Simulation summary

Within GGA-PBEsol, Cl7FSr4 (space group P-43m, No. 215) (remark: doubtful) is found to have a directionally averaged hole effective mass (harmonic mean) of 1.191 m₀.

Within GGA-PBEsol, Cu3GaO6Sc2 (space group C2/m, No. 12) (remark: doubtful) is found to have a directionally averaged hole effective mass (harmonic mean) of 2.779 m₀.

Within GGA-PBEsol, w-BN (space group P63mc) (+1.6% biaxial strain in the (11-20) plane, other dimensions held) is found to have a directionally averaged hole effective mass (harmonic mean) of 0.685 m₀, an energy relative to the unstrained structure of 9.501 meV per atom and a mean in-plane normal stress in the tension-positive convention of 15.81 GPa.

Within r²SCAN, defect chalcopyrite Al2CdS4 (space group I-4, No. 82) (remark: doubtful) is found to have a directionally averaged hole effective mass (harmonic mean) of 1.954 m₀.

HgF2 (space group Fm-3m) (at 3 GPa) was studied in PBE+SOC, where its directionally averaged hole effective mass (harmonic mean) equals 2.225 m₀.

antifluorite K2Te was studied in r²SCAN (remark: doubtful), where its directionally averaged hole effective mass (harmonic mean) equals 7.775 m₀.

Cs2AgSbCl6 double perovskite (space group Fm-3m) (+1.2% biaxial strain in the (111) plane) was studied in GGA-PBEsol, where its directionally averaged hole effective mass (harmonic mean) equals 0.374 m₀, its energy relative to the unstrained structure equals 0.889 meV per atom and its mean in-plane normal stress in the tension-positive convention equals 0.445 GPa.

NaCl-type BaS (+2% biaxial strain in the (001) plane) was studied in GLLB-SC, where its directionally averaged hole effective mass (harmonic mean) equals 0.660 m₀.

ordered Mg3Sb0.5As1.5 (space group Cm, No. 8) was studied in GGA-PBEsol, where its directionally averaged hole effective mass (harmonic mean) equals 0.149 m₀, its Hill-averaged shear modulus G_H equals 21.51 GPa, its Young's modulus (Voigt–Reuss–Hill average) equals 56.85 GPa, its highest Γ-point phonon frequency of the simulation cell equals 328.5 cm-1, its energy relative to the composition-weighted average of Mg3Sb2 and Mg3As2 in their P-3m1 forms equals 15.58 meV per atom and its isotropic Poisson ratio (VRH) equals 0.322.

C2K2Pd (space group P-3m1, No. 164) (+1.5% uniaxial strain along [0001], other dimensions held) was studied in GGA-PBE (remark: doubtful), where its directionally averaged hole effective mass (harmonic mean) equals 0.785 m₀.

Al3P2Sb (space group I-4m2, No. 119) (+1.6% biaxial strain in the (001) plane) was studied in GLLB-SC, where its directionally averaged hole effective mass (harmonic mean) equals 0.318 m₀.

Within GGA-PBEsol, antifluorite Na2S (remark: doubtful) is found to have a directionally averaged hole effective mass (harmonic mean) of 0.943 m₀.

Within GGA-PBEsol, ClCu (space group F-43m, No. 216) (on the lattice of CuBr) (remark: doubtful: the gap is so narrow that the bands may be inverted) is found to have a directionally averaged hole effective mass (harmonic mean) of 0.619 m₀. Experiment gives unstrained ClCu (F-43m) a hole mass of 2 m_e (from emission band temperature shift, exciton-electron collision emission).

Within WC, defect chalcopyrite Ga2HgSe4 (space group I-4, No. 82) is found to have a directionally averaged hole effective mass (harmonic mean) of 0.215 m₀.

Within GGA-PBEsol, CaMg2Sb2 (space group P-3m1, No. 164) is found to have a directionally averaged hole effective mass (harmonic mean) of 0.207 m₀.

AlN2Y (space group P3m1, No. 156) (+1.5% biaxial strain in the (0001) plane) was studied in LDA (remark: doubtful), where its directionally averaged hole effective mass (harmonic mean) equals 2.114 m₀.

GeMgN2 (space group R-3m, No. 166) was studied in GGA-PBEsol, where its directionally averaged hole effective mass (harmonic mean) equals 0.715 m₀, its Hill-averaged shear modulus G_H equals 152.7 GPa, its Young's modulus (Voigt–Reuss–Hill average) equals 364.4 GPa, its elastic modulus C11 equals 454.8 GPa and its elastic modulus C12 equals 114.2 GPa.

CdMg2N2 (space group P-3m1, No. 164) was studied in GGA-PBEsol (remark: doubtful), where its directionally averaged hole effective mass (harmonic mean) equals 1.073 m₀.

ordered AlP0.75As0.25 (space group R3m, No. 160) was studied in GGA-PBEsol, where its directionally averaged hole effective mass (harmonic mean) equals 0.334 m₀, its Hill-averaged shear modulus G_H equals 44.12 GPa, its Young's modulus (Voigt–Reuss–Hill average) equals 112.4 GPa, its elastic modulus C11 equals 150.6 GPa and its elastic modulus C12 equals 53.86 GPa.

Within rSCAN, sphalerite TeZn (-1% biaxial strain in the (110) plane) is found to have a directionally averaged hole effective mass (harmonic mean) of 0.228 m₀, an energy relative to the unstrained structure of 2.152 meV per atom and a mean in-plane normal stress in the tension-positive convention of -1.033 GPa. Experimentally, unstrained TeZn (zincblende, F-43m) has a hole mass of 0.65 m_e (300 K).

Within LDA, CsK2P (space group Fm-3m, No. 225) (remark: doubtful) is found to have a directionally averaged hole effective mass (harmonic mean) of 0.822 m₀.

Within GGA-PBEsol, H3INa4 (space group Pm-3m, No. 221) is found to have a directionally averaged hole effective mass (harmonic mean) of 1.290 m₀, a Hill-averaged shear modulus G_H of 12.22 GPa, a Young's modulus (Voigt–Reuss–Hill average) of 30.08 GPa, a highest Γ-point phonon frequency of the simulation cell of 510.7 cm-1, an isotropic Poisson ratio (VRH) of 0.231 and a v_L (polycrystal) of 4.107 km s⁻¹.

cristobalite-type AsBO4 (space group I-4, No. 82) was studied in r²SCAN (remark: doubtful), where its directionally averaged hole effective mass (harmonic mean) equals 2.115 m₀.

antifluorite Na2Te was studied in GGA-PBE, where its directionally averaged hole effective mass (harmonic mean) equals 0.649 m₀.